Compound  Symmetry  Method  Calculated Eg (direct) [eV]
BaHfO2S  P4/mmm  PBE0  4.259